Simulation summary

r2SCAN gives SeZn a m_h* along the heaviest direction of 0.65 mₑ, a valence-band DOS effective mass of 1.97 mₑ, a VB1–VB2 splitting at the VBM of 0.00 eV and a minimum splitting between the top two valence bands near the VBM of 0.00 eV. In the lab, it shows a hole mass of 0.6 m_e (density-of-states).